Computed values

Compound	Case	Theory	Energy difference ΔE with respect to the unstrained lattice [meV per atom]	Uniaxial normal stress (compression negative) [GPa]
tetragonal silver indium sulfide	-1% axial strain in the [100] direction	r²SCAN	0.187	-0.240